Computed values

## rhombohedral InLuKCsCl6 (space group R3, rhombohedral)
PET-MAD-S 1.6 (machine-learned potential) results
atomic volume: 33.4 A^3/atom

## Zr2S3Te (space group P3m1), +0.5% biaxial strain in the (0001) plane
r2SCAN+rVV10 results
remark: without LO-TO splitting
highest-frequency Γ mode without LO–TO splitting: 326 cm-1

## trigonal GeSi2 (space group P-3m1, trigonal), at 0.5 GPa
PBEsol on HSE06 bands with spin–orbit coupling results
remark: doubtful
300 K electron mobility averaged over x, y and z: 1327 cm² V⁻¹ s⁻¹
electron mobility (⊥ c, 300 K): 1345 cm² V⁻¹ s⁻¹
μ_e,∥c (300 K): 1293 cm² V⁻¹ s⁻¹
directionally averaged hole mobility at room temperature: 1297 cm² V⁻¹ s⁻¹
hole mobility within the (001) plane at room temperature: 1442 cm² V⁻¹ s⁻¹
μ_h along c at room temperature: 1005 cm² V⁻¹ s⁻¹

## rhombohedral ScAg2NaCl6 (space group R-3, rhombohedral), -2% uniaxial strain along [1-100]
DD-r2SCANH results
theoretical min. direct gap: 6.105 eV

## Ta2NiAl3 (space group P63/mmc)
r2SCAN meta-GGA results
electrical resistivity at 300 K: 17.7 micro-ohm cm

## monoclinic Mo3S3Se2Te (space group Cm, monoclinic)
DFT-LDA results
reciprocal of the direction-averaged inverse hole effective mass: 0.947 m_0

## monoclinic Rb2CsBr3F6 (space group C2/m, monoclinic)
r2SCANh results
alloy formation enthalpy from the R-3m parent compounds RbBrF2 and CsBrF2: 0.515 meV/atom

## trigonal AlIn3AsSb3 (space group P3m1, trigonal), on the lattice of Ga3AlAsSb3
WC results
theoretical bandgap energy: 0.00 eV

## tetragonal Zr3Te2 (space group I4/mmm, tetragonal)
DFT-LDA results
density of states N(E) averaged over approximately E_F ± 0.4 eV: 0.716 states/eV per atom

## cubic SnAu7 (space group Fm-3m, cubic)
DFT (PBEsol) results
bulk elastic modulus: 152 GPa

## tetragonal BeCN2 (space group I-4m2, tetragonal), at 5 GPa
HSE06 hybrid DFT results
ΔV/V_0: -4.061 %

## Ti3Si4 (space group I4/mmm)
r2SCAN+rVV10+SOC results
formation energy from the elements: -0.36 eV per atom

## rhombohedral NbTaK2O6 (space group R3m, rhombohedral)
DD-r2SCANH results
theoretical min. direct gap: 3.817 eV

## monoclinic Y2O3 (space group C2/m), +1.5% uniaxial strain along [100]
HSE06 hybrid DFT results
theoretical min. direct gap: 5.828 eV
E_strained − E_unstrained: 1.309 meV/atom
longitudinal stress in uniaxial tension (+) or compression (−): 2.056 GPa
lab value: unstrained Y2O3 (cubic, Ia-3): band gap 5.6 eV

## MnP-type nickel monosilicide (space group Pnma, orthorhombic), -2% uniaxial strain along [001]
HSE06 hybrid DFT results
density of states N(E) averaged over approximately E_F ± 0.2 eV: 0.185 states/eV per atom

## trigonal ordered Cs0.5Li2.5Bi (space group P3m1, trigonal)
DFT (PBEsol) results
formation energy from the elements: -0.49 eV per atom

## tetragonal SrZnO2 (strontium zincate) (space group P4/mmm, tetragonal)
SevenNet-l3i5 (machine-learned potential) results
remark: without LO-TO splitting
highest-frequency Γ mode without LO–TO splitting: 456 cm-1

## tetragonal TlNa2PS4 (space group I-42m, tetragonal)
MACE-MPA-0 (machine-learned potential) results
lowest ω_opt(Γ) (< 0 if imaginary): 23.53 cm-1

## orthorhombic AlGaNbTi (space group Pmmm, orthorhombic), +1% biaxial strain in the (100) plane
DFT (PBEsol) results
remark: without LO-TO splitting
highest-frequency Γ mode without LO–TO splitting: 325 cm-1

## tetragonal Ga2PdHf (space group P4/mmm, tetragonal)
SevenNet-0 (machine-learned potential) results
G_VRH: 33.98 GPa
isotropic Young's modulus in the Voigt–Reuss–Hill (VRH) scheme: 93.41 GPa
elastic stiffness constant C11: 146.8 GPa
elastic stiffness constant C12: 106.0 GPa
elastic stiffness constant C13: 111.0 GPa
elastic stiffness constant C33: 170.8 GPa

## trigonal Pt4S2Se5Te (space group P3m1, trigonal), +1.5% biaxial strain in the (0001) plane, other dimensions held
r2SCAN+D3(BJ) results
remark: without LO-TO splitting
highest-frequency Γ mode without LO–TO splitting: 305 cm-1

## hexagonal Al2AuAgO4 (space group P-6m2, hexagonal)
PET-OMat-S (machine-learned potential) results
atomic volume: 11.4 A^3/atom

## rhombohedral Cd3Mg2Se3Te2 (space group R3m, rhombohedral), -3.6% uniaxial strain along [0001], other dimensions held
r2SCAN+SOC results
theoretical min. direct gap: 0.710 eV

## tetragonal Au5AgPt2 (space group I4/mmm, tetragonal)
r2SCAN meta-GGA results
atomic volume: 16.9 A^3/atom

## trigonal CuNiRu (space group P3m1, trigonal)
r2SCAN meta-GGA results
remark: without LO-TO splitting
highest-frequency Γ mode without LO–TO splitting: 273 cm-1

## cubic AlLaH6 (space group Fm-3m, cubic)
PET-MAD-S 1.6 (machine-learned potential) results
atomic volume: 15.4 A^3/atom

## tetragonal AlGa2BN4 (space group P-42m, tetragonal), +0.75% biaxial strain in the (001) plane
PET-OMAD-S (machine-learned potential) results
atomic volume: 9.7 A^3/atom

## trigonal Ir2CoSi6 (space group P-3m1, trigonal)
TM results
atomic volume: 14.2 A^3/atom

## orthorhombic InHg2RbSe4 (space group I222, orthorhombic), on the lattice of CsHg2InSe4
HSE06 hybrid DFT results
theoretical bandgap energy: 2.49 eV

## tetragonal PdRuTi4 (space group P4/mmm, tetragonal), -1% biaxial strain in the (001) plane
r2SCAN meta-GGA results
remark: without LO-TO splitting
highest-frequency Γ mode without LO–TO splitting: 334 cm-1

## LiAgP2 (space group C2/m)
DFT (PBEsol) results
G_VRH: 22.03 GPa
isotropic Young's modulus in the Voigt–Reuss–Hill (VRH) scheme: 55.74 GPa
VRH Poisson's ratio: 0.265
longitudinal wave velocity of the polycrystalline aggregate: 4.136 km/s
transverse elastic wave velocity in the polycrystal: 2.339 km/s
elastic Debye temperature θ_D: 294.3 K

## monoclinic ordered Mg0.8Zn0.2O (space group C2/m, monoclinic)
WC results
theoretical min. direct gap: 3.972 eV